Calculated properties

When chalcopyrite copper aluminum selenide is calculated with vdW-DF-cx, the calculated largest energy gap near the Fermi level is 1.265 eV and the calculated E_gap (HOMO-LUMO) is 1.265 eV. Measurements on CuAlSe2 (I-42d) find a band gap of 2.67 eV (chalcopyrite, 298 K).
When a neutral vanadium-site vacancy (4-fold site) in MgV4O10 [P-1] (cell size N_atoms = 30) is calculated with r2SCAN+D3(BJ)-ATM, the calculated largest energy gap near the Fermi level is 1.705 eV and the calculated E_gap (HOMO-LUMO) is 1.705 eV.
We ran HSE on a neutral Zn-site vacancy in ScInZnSe3 [P2_1/m] (cell size N_atoms = 24) and found that its calculated largest energy gap near the Fermi level is 1.345 eV and its calculated E_gap (HOMO-LUMO) is 0.000 eV.
We ran GGA-PBEsol on a neutral Cd-site vacancy (site 2 of 6) in Cd6SeTe5 [P3m1] (cell size N_atoms = 36) and found that its calculated largest energy gap near the Fermi level is 0.274 eV and its calculated E_gap (HOMO-LUMO) is 0.000 eV.
When a P atom occupying a S lattice site in MoSCl3 [P-1] (1 in every 8 substituted) is calculated with r2SCAN+D3(BJ), the calculated largest energy gap near the Fermi level is 0.572 eV and the calculated E_gap (HOMO-LUMO) is 0.325 eV.
When neutral Ge on the vanadium site in SrGeV2O8 [P-3] (cell size N_atoms = 36) is calculated with vdW-DF-cx, the calculated largest energy gap near the Fermi level is 3.115 eV and the calculated E_gap (HOMO-LUMO) is 0.000 eV.
When Fe substituting for Rh (7-fold site) in Nb4Rh5As5 [C2] (1 in 10) is calculated with DD-RSH-CAM, the calculated largest energy gap near the Fermi level is 0.282 eV, the calculated E_gap (HOMO-LUMO) is 0.282 eV, the total spin magnetic moment of the cell is 1 Bohr magnetons and the largest local magnetic moment (spin contribution) is 3.050 Bohr magnetons.
We ran PBE0 on a Ge atom occupying an In lattice site in CuAu-type copper indium disulfide (1 in every 8 substituted) and found that its calculated largest energy gap near the Fermi level is 0.783 eV, its calculated E_gap (HOMO-LUMO) is 0.783 eV, its total spin magnetic moment of the cell is 1 Bohr magnetons and its largest local magnetic moment (spin contribution) is 0.153 Bohr magnetons. In the lab, undoped CuInS2 (chalcopyrite, I-42d) shows a band gap of 1.53 eV (300 K).